DFT results

## KNaGe2As2 (space group P3m1), (11-20) surface, 3.8 Å film
hybrid DFT (HSE06) results
⟨dNN⟩: 2.611 Å
slab thickness between the outermost nuclei: 3.147 Å
shortest interatomic distance: 2.374 Å

## Ti2Zr2HfN5 (space group Immm, No. 71), (001) face, d_slab = 15.6 Å
DFT (r2SCAN) results
⟨dNN⟩: 2.163 Å
slab thickness between the outermost nuclei: 14.09 Å
shortest interatomic distance: 2.008 Å

## Ga3MnY2 (space group P63/mmc, No. 194), (10-10) face, d_slab = 9.5 Å
DFT (r2SCAN) results
⟨dNN⟩: 2.808 Å
slab thickness between the outermost nuclei: 8.243 Å
shortest interatomic distance: 2.643 Å

## CaNbO3 (space group R3c), (11-20) surface, 11.1 Å film
DFT (r2SCAN) results
⟨dNN⟩: 2.034 Å
slab thickness between the outermost nuclei: 10.32 Å
shortest interatomic distance: 1.859 Å

## ZnHfN2 (space group R-3m), (10-10) surface, 9.5 Å film
DFT (r2SCAN) results
⟨dNN⟩: 1.963 Å
slab thickness between the outermost nuclei: 9.962 Å
shortest interatomic distance: 1.813 Å

## Zn2IrGe (space group P63/mmc, No. 194), (0001) face, d_slab = 16.4 Å
DFT (r2SCAN) results
⟨dNN⟩: 2.506 Å
slab thickness between the outermost nuclei: 14.72 Å
shortest interatomic distance: 2.399 Å

## ZnCr4C2P (space group P-6m2, No. 187), (11-20) face, d_slab = 5.7 Å
DFT (PBEsol) results
⟨dNN⟩: 2.023 Å
slab thickness between the outermost nuclei: 5.003 Å
shortest interatomic distance: 1.859 Å

## Ti3Pt2NiGe3 (space group P3m1), (11-20) surface, 4.1 Å film
DFT (r2SCAN) results
⟨dNN⟩: 2.389 Å
slab thickness between the outermost nuclei: 2.374 Å
shortest interatomic distance: 2.216 Å

## Al6Cu5Rh (space group Cmmm, No. 65), (010) face, d_slab = 6.3 Å
DFT (r2SCAN) results
⟨dNN⟩: 2.550 Å
slab thickness between the outermost nuclei: 4.289 Å
shortest interatomic distance: 2.543 Å

## Cu2Mg5Ca (space group Immm, No. 71), (010) face, d_slab = 12.3 Å
DFT (r2SCAN) results
⟨dNN⟩: 2.733 Å
slab thickness between the outermost nuclei: 11.22 Å
shortest interatomic distance: 2.629 Å

## ZnCdO2 (space group Cmc21, No. 36), (110) face, d_slab = 9.1 Å
hybrid DFT (HSE06) results
remark: doubtful: the cells may differ in a second way, such as a distortion that only some of them made, so their differences needn't come from the stated change
⟨dNN⟩: 1.977 Å
slab thickness between the outermost nuclei: 8.511 Å
shortest interatomic distance: 1.857 Å

## Ti6Co7 (space group R-3m), (10-11) surface, 12.1 Å film
DFT (r2SCAN) results
remark: doubtful
⟨dNN⟩: 2.472 Å
slab thickness between the outermost nuclei: 11.51 Å
shortest interatomic distance: 2.315 Å

## Ru6Hf2C (space group Fm-3m, No. 225), (111) face, d_slab = 18.3 Å
DFT (r2SCAN) results
⟨dNN⟩: 2.199 Å
slab thickness between the outermost nuclei: 16.01 Å
shortest interatomic distance: 2.001 Å

## KAsF6 (space group C2/m, No. 12), (010) face, d_slab = 11.5 Å
hybrid DFT (HSE06) results
⟨dNN⟩: 1.842 Å
slab thickness between the outermost nuclei: 10.36 Å
shortest interatomic distance: 1.720 Å

## Pt2Hf3Mg (space group Pmc21, No. 26), (010) face, d_slab = 8.0 Å
DFT (r2SCAN) results
⟨dNN⟩: 2.644 Å
slab thickness between the outermost nuclei: 6.812 Å
shortest interatomic distance: 2.585 Å

## In2Mg4N (space group I41/amd, No. 141), (110) face, d_slab = 6.2 Å
DFT (r2SCAN) results
⟨dNN⟩: 2.279 Å
slab thickness between the outermost nuclei: 5.330 Å
shortest interatomic distance: 1.963 Å

## BiLuO3 (space group Pnma, No. 62), (100) face, d_slab = 6.1 Å
hybrid DFT (HSE06) results
⟨dNN⟩: 2.122 Å
slab thickness between the outermost nuclei: 4.898 Å
shortest interatomic distance: 2.080 Å

## Hf2SeTe3 (space group Pm, No. 6), two-dimensional structure, 2-layer-thick film
r2SCAN+D3(BJ) results
⟨dNN⟩: 2.775 Å
distance between the outermost atomic planes: 10.27 Å
avg. interlayer spacing: 6.711 Å

## MoCoAs2 (space group P63/mmc, No. 194), (10-10) face, d_slab = 11.8 Å
DFT (r2SCAN) results
⟨dNN⟩: 2.374 Å
slab thickness between the outermost nuclei: 11.01 Å
shortest interatomic distance: 2.275 Å

## ZnMgS2 (space group I-42d, No. 122), (110) face, d_slab = 9.8 Å
DFT (r2SCAN) results
⟨dNN⟩: 2.321 Å
slab thickness between the outermost nuclei: 8.119 Å
shortest interatomic distance: 2.237 Å

## NiWO4 (space group P2/c), (110) surface, 10.6 Å film
DFT (PBEsol) results
remark: not the ground state
⟨dNN⟩: 1.866 Å
slab thickness between the outermost nuclei: 11.77 Å
shortest interatomic distance: 1.699 Å

## ScCr2Ga4 (space group I4/mmm), (101) surface, 3.9 Å film
DFT (r2SCAN) results
remark: doubtful: the cell's symmetry or starting geometry may have kept it from a lower structure
⟨dNN⟩: 2.405 Å
slab thickness between the outermost nuclei: 2.477 Å
shortest interatomic distance: 1.898 Å

## Cd2PbSe3 (space group C2/c, No. 15), (010) face, d_slab = 18.5 Å
hybrid DFT (HSE06) results
⟨dNN⟩: 2.788 Å
slab thickness between the outermost nuclei: 16.62 Å
shortest interatomic distance: 2.670 Å

## RhIr3 (space group Pm-3m, No. 221), (111) face, d_slab = 17.6 Å
DFT (r2SCAN) results
⟨dNN⟩: 2.684 Å
slab thickness between the outermost nuclei: 15.41 Å
shortest interatomic distance: 2.666 Å

## TaCo2In (space group Fm-3m), (110) surface, 4.3 Å film
DFT (r2SCAN) results
⟨dNN⟩: 2.511 Å
slab thickness between the outermost nuclei: 2.831 Å
shortest interatomic distance: 2.429 Å

## RuNi5 (space group Pmmn), (010) surface, 3.7 Å film
DFT (r2SCAN) results
⟨dNN⟩: 2.377 Å
slab thickness between the outermost nuclei: 2.330 Å
shortest interatomic distance: 2.330 Å

## CoPt2Ni3 (space group P3m1), (11-20) surface, 5.3 Å film
DFT (PBEsol) results
⟨dNN⟩: 2.415 Å
slab thickness between the outermost nuclei: 4.033 Å
shortest interatomic distance: 2.319 Å

## Ni8Ir2Fe (space group C2/m, No. 12), (110) face, d_slab = 3.4 Å
DFT (PBEsol) results
⟨dNN⟩: 2.379 Å
slab thickness between the outermost nuclei: 2.754 Å
shortest interatomic distance: 2.342 Å

## Ta3HfSi2 (space group Fmm2, No. 42), (110) face, d_slab = 8.8 Å
DFT (r2SCAN) results
⟨dNN⟩: 2.607 Å
slab thickness between the outermost nuclei: 7.166 Å
shortest interatomic distance: 2.536 Å

## ZnCdBeTe3 (space group P3m1, No. 156), (11-20) face, d_slab = 4.3 Å
hybrid DFT (HSE06) results
⟨dNN⟩: 2.506 Å
slab thickness between the outermost nuclei: 3.065 Å
shortest interatomic distance: 2.349 Å

## CaCdI4 (space group C2/m), sheet, 2 layers
HSE06+D3 results
⟨dNN⟩: 3.040 Å
distance between the outermost atomic planes: 10.62 Å
avg. interlayer spacing: 7.086 Å

## IrCs4O4 (space group C2/m, No. 12), (010) face, d_slab = 10.0 Å
DFT (r2SCAN) results
⟨dNN⟩: 2.335 Å
slab thickness between the outermost nuclei: 9.161 Å
shortest interatomic distance: 1.884 Å